DFT results

With HSE06, we obtain for oxygen replacing carbon (O_C) in orthorhombic vanadium carbide V3C (No. 63) (1 of 6 replaced) an electronic density of states near the Fermi level (within about 0.4 eV) of 0.321 states/eV per atom.